silicon-rich hydrogenated amorphous silicon nitride (SiN:H) with 13% H (modelled as Si52N56H16), reaction Si-N + HF → Si-F + H-N of one molecule with one Si-N bond, at one 1.71 Å bond picked as typical, with the attacked Si bonded to 1 H and 3 N, and the leaving N to 3 Si at angles of 115° and 118° to the bond, in the product by r2SCAN+rVV10 (remark: the glass is a bond-switching model; the attacked bond doesn't fully break) => r(Si_attacked–N_leaving) 1.89 Å, d(Si–F) between the attacked atom and the F from the molecule 1.75 Å, d(F_molecule–H_transferred) 2.11 Å, N···H distance (leaving atom to transferred atom) 1.03 Å
hydrogenated amorphous SiCN with 39 atomic percent hydrogen (simulated as Si₃₆N₂₂C₂₈H₅₄), reaction Si-N + HF → Si-F + H-N of one molecule with one Si-N bond, at one 1.77 Å bond picked for a low transition state, with the attacked Si bonded to 1 H and 3 N, and the leaving N to 1 H and 2 Si at angles of 114° and 126° to the bond, in the product by r2SCAN+rVV10 (remark: the glass is a bond-switching model) => r(Si_attacked–N_leaving) 2.89 Å, d(Si–F) between the attacked atom and the F from the molecule 1.64 Å, d(F_molecule–H_transferred) 2.39 Å, N···H distance (leaving atom to transferred atom) 1.02 Å
hydrogenated amorphous SiCN with 21 atomic percent hydrogen (simulated as Si₄₆N₃₂C₂₆H₂₈), reaction Si-N + HF → Si-F + H-N of one molecule with one Si-N bond, at one 1.79 Å bond picked for a low product, with the attacked Si bonded to 1 H and 3 N, and the leaving N to 3 Si at angles of 89° and 120° to the bond, in the product by r2SCAN+rVV10 (remark: the glass is a bond-switching model) => r(Si_attacked–N_leaving) 3.54 Å, d(Si–F) between the attacked atom and the F from the molecule 1.62 Å, d(F_molecule–H_transferred) 3.91 Å, N···H distance (leaving atom to transferred atom) 1.03 Å
hydrogenated amorphous silicon nitride (SiN:H) with 20% H (modelled as Si44N62H26), reaction Si-N + NH3 → Si-NH2 + H-N of one molecule with one Si-N bond, at one 1.79 Å bond picked for a low transition state and for a low product, with the attacked Si bonded to 1 H and 3 N, and the leaving N to 1 H and 2 Si at angles of 109° and 136° to the bond, with the molecule beside it, before it reacts by r2SCAN+rVV10 (remark: the glass is a bond-switching model) => r(Si_attacked–N_leaving) 1.79 Å, d(Si–N) between the attacked atom and the N from the molecule 3.26 Å, d(N_molecule–H_transferred) 1.02 Å, N···H distance (leaving atom to transferred atom) 2.30 Å
amorphous SiOCN with 11% H (modelled as Si40O40N18C10H14), reaction Si-N + H2O → Si-OH + H-N of one molecule with one Si-N bond, at one 1.73 Å bond picked for a low transition state, with the attacked Si bonded to 2 O, 1 N and 1 C, and the leaving N to 3 Si at angles of 107° and 135° to the bond, with the molecule beside it, before it reacts by r2SCAN+rVV10 (remark: the glass is a bond-switching model) => r(Si_attacked–N_leaving) 1.73 Å, d(Si–O) between the attacked atom and the O from the molecule 3.14 Å, d(O_molecule–H_transferred) 0.98 Å, N···H distance (leaving atom to transferred atom) 3.32 Å
Si₃N₄ glass, reaction Si-N + HF → Si-F + H-N of one molecule with one Si-N bond, at one 1.78 Å bond picked for a low transition state, with the attacked Si bonded to 4 N, and the leaving N to 3 Si at angles of 116° and 125° to the bond, with the molecule beside it, before it reacts by r2SCAN+rVV10 (remark: a learned potential made the glass) => r(Si_attacked–N_leaving) 1.78 Å, d(Si–F) between the attacked atom and the F from the molecule 2.90 Å, d(F_molecule–H_transferred) 1.04 Å, N···H distance (leaving atom to transferred atom) 3.28 Å
Si₂N₂O glass, reaction Si-N + H2 → Si-H + H-N of one molecule with one Si-N bond, at one 1.75 Å bond picked as typical, with the attacked Si bonded to 1 O and 3 N, and the leaving N to 3 Si at angles of 119° and 132° to the bond, in the product by r2SCAN+rVV10 (remark: a learned potential made the glass) => r(Si_attacked–N_leaving) 2.48 Å, d(Si–H) between the attacked atom and the attacking atom from the molecule 1.45 Å, H(attacking)–H(transferred) distance 2.96 Å, N···H distance (leaving atom to transferred atom) 1.02 Å